Crystal & Space group & Case & Theory & Remark & Result \\
\hline
H-free amorphous silicon oxycarbide with 9 at.% C (Si42C10O64 model) & - & reaction Si-C + HCl → Si-Cl + H-C of one molecule with one Si-C bond, 3 typical bonds, averaged & PBE0-D3(BJ) on r2SCAN+rVV10 geometries & barely checked against measurements; the glass is a bond-switching model; probably about 0.2 eV too low, to judge by coupled cluster on molecules & ΔE‡ (relative to the separated gas molecule and glass) 3.30 eV; Ea (from the molecule's lowest state next to the bond) 2.63 eV \\
OH/H-terminated Si(100)-(2×1) (one of each per dimer, all OH on the same side of the dimer row) & - & C atom (in C2H2; bonded to H and C, and to Si of the surface; one of 2 alike) of reacted C2H2 (inserted into a surface Si-Si bond), adsorbate coverage of 0.85 per nm² & PBEsol ΔSCF on r2SCAN+rVV10 geometries & the surface is metastable, as it has a lower form; other products may be lower; less sure, as electrons probably drifted into a level that the hole pulls down & BE(C 1s) relative to E_vac of the surface prior to adsorption (single-line experimental calibration) 288.24 eV \\
C in place of O with additional H near the interface of amorphous SiO2 atop amorphous InGaZnO4 in model 2 & - & 1.9 Å into the a-InGaZnO4 from interface 1 & HSE06 hybrid DFT & one site in one model; its depth differs with its charge & total spin moment in charge state -1 0.00 Bohr magnetons \\
NbSi2 & P6_222 & interstitial Co (Co_{i}) diffusion & RPBE on r2SCAN geometries & not checked against measurements & Em along [100] 2.35 eV; migration energy for three-dimensional diffusion 2.41 eV; highest saddle-point energy along the Co diffusion path relative to bulk Co 3.37 eV \\